First-principles data

1. tetragonal barium zinc bismuth arsenide (BaZnBiAs) (I4/mmm), (105)-oriented surface: r²SCAN surface energy γ 0.47 J m-2
2. NiPdSi (P-62m): r²SCAN crystallographic density Dx 8.60 g/cm3, decomposition energy (negative if stable) 41 meV atom⁻¹, atomisation energy per atom 5.08 eV/atom, D(EF) 0.23 per eV per atom